Mo single atom + V_Se(top) in free-standing GaSe monolayer was studied in r2SCAN+rVV10 (remark: this method missed its lab check), where its binding energy (at its deepest site, against the free atom, positive if bound) equals 4.95 eV, its energy relative to bulk Mo (at its deepest site) equals 1.04 eV and its energy relative to an adatom on the pristine sheet (at its deepest site) equals -4.31 eV.

Within HSE06+rVV10 on r2SCAN+rVV10 geometries, single Ru atom on suspended 1H-MoS2 monolayer with a nearest opposite-face pair of S vacancies at 2% biaxial tension (remark: the same calculation in r2SCAN+rVV10 missed its lab check) is found to have a binding energy (at its deepest site, against the free atom, positive if bound) of 4.76 eV, an energy relative to the free atom (at the transition state for passing through) of -3.39 eV, an energy relative to an adatom on the pristine sheet (at its deepest site) of -2.14 eV and an energy relative to an adatom on the pristine sheet (at the transition state for passing through) of -0.77 eV.

Within PBEsol on rescaled r2SCAN geometries, the Ni_Cu + O_i defect complex in Cu (space group Fm-3m, cubic) (supercell with 108 lattice sites) (remark: not checked against measurements) is found to have a binding energy (of the most stable configuration found, positive if they attract) of 0.076 eV.

The C-H interstitial pair in CuAl2 (space group I4/mcm, tetragonal) (θ-phase structure, supercell of 96 sites, pair separation 2.95 Å, no shared host neighbors, C with 4 Al neighbors, H with 2 Al neighbors) was studied in RPBE on rescaled r2SCAN geometries (remark: not checked against measurements), where its binding energy (positive if they attract) equals 0.076 eV.

Within RPBE on r2SCAN+rVV10 geometries, one Zr atom on free-standing graphene with a divacancy whose 4 rim atoms are replaced by N (remark: the same calculation in r2SCAN+rVV10 missed its lab check) is found to have a binding energy (at its deepest site, against the free atom, positive if bound) of 7.80 eV, an energy relative to the free atom (at the transition state for passing through) of -6.36 eV, an energy relative to an adatom on the pristine sheet (at its deepest site) of -6.41 eV and an energy relative to an adatom on the pristine sheet (at the transition state for passing through) of -4.97 eV.

one Ru atom on free-standing monolayer graphene with a pore from four removed atoms (one C and its three nearest neighbours) edged by 6 atoms each bearing one H was studied in RPBE on r2SCAN+rVV10 geometries (remark: the same calculation in r2SCAN+rVV10 missed its lab check; a lower state that displaces an atom of the sheet isn't counted), where its binding energy (at its deepest site, against the free atom, positive if bound) equals 2.59 eV and its energy relative to an adatom on the pristine sheet (at its deepest site) equals -1.67 eV.

The N-O pair (interstitial N and interstitial O) in Mo (space group Im-3m) (108-site supercell, 2.52 Å apart, sharing 2 host neighbours, N beside 6 Mo, O beside 4 Mo) was studied in RPBE on rescaled r2SCAN geometries (remark: not checked against measurements; the interaction reaches far, so further shells and periodic images may matter), where its binding energy (positive if they attract) equals 0.558 eV.

isolated Re atom on defective free-standing ML 1T-PtSe2 (one V_Se, upper Se sublayer) was studied in HSE06+rVV10 on r2SCAN+rVV10 geometries (remark: the same calculation in r2SCAN+rVV10 missed its lab check; a second code binds it more weakly; a lower state that displaces an atom of the sheet isn't counted), where its binding energy (at its deepest site, against the free atom, positive if bound) equals 5.28 eV.

one Au adatom on freestanding intact graphene with the in-plane lattice expanded by 4% biaxially was studied in r2SCAN+rVV10 (remark: this method missed its lab check), where its binding energy (at its deepest site, against the free atom, positive if bound) equals 0.59 eV, its energy relative to the free atom (at the transition state for passing through) equals 8.55 eV, its energy relative to bulk Au (at its deepest site) equals 3.22 eV and its energy relative to bulk Au (at the transition state for passing through) equals 12.36 eV.

Within r2SCAN meta-GGA, the Ta_Al + O_i defect complex in Al (space group Fm-3m, cubic) (separated by 4.31 Å, 1 host atom adjacent to both, 4 Al around O, 108-site supercell) (remark: not checked against measurements; the interaction reaches far, so further shells and periodic images may matter) is found to have a binding energy (positive if they attract) of 0.084 eV.

one Al atom on suspended graphene with a C mono-vacancy under 2% tensile biaxial strain was studied in RPBE on r2SCAN+rVV10 geometries (remark: the same calculation in r2SCAN+rVV10 missed its lab check), where its binding energy (at its deepest site, against the free atom, positive if bound) equals 5.36 eV, its energy relative to the free atom (at the transition state for passing through) equals -4.47 eV, its energy relative to an adatom on the pristine sheet (at its deepest site) equals -4.54 eV and its energy relative to an adatom on the pristine sheet (at the transition state for passing through) equals -3.65 eV.

Within RPBE-D3(0) on r2SCAN+rVV10 geometries, one F atom on free-standing monolayer h-BN with a four-atom hole (one N and its three neighbours) whose 6 rim atoms are replaced by O (remark: barely checked against measurements) is found to have a binding energy (at its deepest site, against the free atom, positive if bound) of 1.91 eV, an energy relative to ½ F2 (at its deepest site) of -0.93 eV and an energy relative to an adatom on the pristine sheet (at its deepest site) of -0.11 eV.

single Mo atom on unsupported single-vacancy (SV) graphene, one C removed and the 3 vacancy-edge atoms exchanged for N was studied in HSE06+rVV10 on r2SCAN+rVV10 geometries (remark: the same calculation in r2SCAN+rVV10 missed its lab check), where its binding energy (at its deepest site, against the free atom, positive if bound) equals 3.95 eV, its energy relative to the free atom (at the transition state for passing through) equals -1.14 eV, its energy relative to an adatom on the pristine sheet (at its deepest site) equals -3.68 eV and its energy relative to an adatom on the pristine sheet (at the transition state for passing through) equals -0.87 eV.

one Pd atom on substrate-free monolayer 1H-MoSe2 with a Mo-centred vacancy complex that includes all six Se neighbours, three from each face was studied in r2SCAN+rVV10 (remark: this method missed its lab check; includes a lasting relaxation of the sheet; the empty opening is metastable), where its binding energy (at its deepest site, against the free atom, positive if bound) equals 5.43 eV, its energy relative to the free atom (at the transition state for passing through) equals -4.67 eV, its energy relative to bulk Pd (at its deepest site) equals -0.99 eV, its energy relative to bulk Pd (at the transition state for passing through) equals -0.23 eV, its energy relative to an adatom on the pristine sheet (at its deepest site) equals -2.94 eV and its energy relative to an adatom on the pristine sheet (at the transition state for passing through) equals -2.18 eV.

Within RPBE on r2SCAN+rVV10 geometries, a single Na atom on freestanding graphene containing a 21.8° tilt grain boundary composed of 5-7 rings (remark: the same calculation in r2SCAN+rVV10 missed its lab check) is found to have a binding energy (at its deepest site, against the free atom, positive if bound) of 0.90 eV, an energy relative to the free atom (at the transition state for passing through) of 8.57 eV, an energy relative to an adatom on the pristine sheet (at its deepest site) of -0.46 eV and an energy relative to an adatom on the pristine sheet (at the transition state for passing through) of 9.01 eV.

one iron atom on an unsupported, defect-free monolayer of 1H-WS2 was studied in HSE06+rVV10 on r2SCAN+rVV10 geometries (remark: the same calculation in r2SCAN+rVV10 missed its lab check), where its binding energy (at its deepest site, against the free atom, positive if bound) equals 0.63 eV and its energy relative to the free atom (at the transition state for passing through) equals 1.99 eV.